We ran vdW-DF3-opt2 on the ZnIr₃(100) surface (I4/mmm) (5.7 Å film) and found that its WF is 5.5 eV. We ran HSE06 hybrid DFT on a neutral Zn vacancy in Ca4ZnAl (P4/mmm) (24-atom cell) and found that its DOS within ~0.4 eV of EF is 0.640 states/eV per atom.